Simulation summary

ordered Ba5N2Se0.5S1.5 (space group P1, No. 1) by TM → electron effective mass m* 0.37 m₀